Calculated properties

rhombohedral Hf$_3$Zr$_3$PtPd (space group R3, rhombohedral), m/n superlattice, m = 1, n = 1 | GGA-PBEsol | DOS within ~0.4 eV of E$_F$ 1.082 states/eV per atom
orthorhombic ordered YSi$_{0.5}$Ge$_{0.5}$ (space group Amm2, orthorhombic), m/n superlattice, m = 1, n = 1 | GGA-PBEsol | DOS within ~0.4 eV of E$_F$ 0.519 states/eV per atom
SrNiSnGe₂ (space group No. 107) | WC | DOS within ~0.4 eV of E$_F$ 0.373 states/eV per atom
monoclinic HfTiCSi (space group Pm, monoclinic) | r²SCAN | DOS within ~0.4 eV of E$_F$ 0.377 states/eV per atom